We ran DFT-PBEsol on a (10-11) surface slab of AlB<sub>2</sub> (around 10 Å in thickness) and found that its density of states N(E) averaged over approximately E<sub>F</sub> ± 0.2 eV is 0.099 states/eV per atom.
We ran DFT-HSE06 on the neutral V<sub>N</sub> defect in RaThN<sub>2</sub> [P6<sub>3</sub>/mmc] (32-atom supercell, referenced to the pure elements) (remark: doubtful: it includes the strain energy of another functional's geometry) and found that its E<sub>form</sub> is 2.76 eV.